r2SCAN meta-GGA predicts that InBAl$_{4}$P$_{2}$Sb$_{4}$ (Pmm2, no. 25) (2 + 2 superlattice) has a B–neighbour distance averaged over the 4 closest atoms of 2.331 Å.